{"compound": "Ba2BiP3Zn4", "space_group": "C222, No. 21", "method": "PBEsol", "remark": "doubtful", "energy of mixing from BaZn2Bi2 and BaZn2P2 in the I4/mmm structure [meV/atom]": 34.56}
{"compound": "Ba2Bi3PZn4", "space_group": "C222, No. 21", "method": "r²SCAN+SOC", "remark": "doubtful: it includes the strain energy of another functional's geometry", "energy of mixing from BaZn2Bi2 and BaZn2P2 in the I4/mmm structure [meV/atom]": 23.55}